Simulation summary

DFT (LDA) predicts that BiSeBr (bismuth selenobromide) (P2_1/m) has an average volume per atom of 29.9 Å³ per atom.
HSE03 gives BaCuZnSn (R3m) an average volume per atom of 26.5 Å³ per atom.
PET-OMAD-S (machine-learned potential) predicts that GaB2P3 (P3m1) (remark: doubtful: the cell isn't fully relaxed) has an average volume per atom of 14.1 Å³ per atom.
DFT-r2SCAN gives GeSn3Te3Se (Amm2) an average volume per atom of 30.7 Å³ per atom.
DFT-PBEsol gives In6GaAs7 (R3m) an average volume per atom of 27.4 Å³ per atom.
DFT-PBEsol gives W2SeO5 (I4/mmm) an average volume per atom of 15.6 Å³ per atom.
PET-OMat-S (machine-learned potential) predicts that ZnSn4SeTe4 (I4mm) has an average volume per atom of 30.3 Å³ per atom.
DFT (LDA) gives Al2Se2Te (Immm) an average volume per atom of 23.2 Å³ per atom.
PBEsol+D3(BJ) gives F (fluorine) (Cmce) (at a pressure of 1 GPa) an average volume per atom of 12.4 Å³ per atom.
DFT-PBEsol gives Ti3TaRu4 (P4/mmm) an average volume per atom of 14.5 Å³ per atom.
r²SCAN+rVV10 predicts that WZrS2Se2 (P3m1) (+0.8% equibiaxial strain in (0001)) has an average volume per atom of 21.8 Å³ per atom.
DFT-HSE06 predicts that Cu4S3O (I-42m) (at 5 GPa) has an average volume per atom of 15.2 Å³ per atom.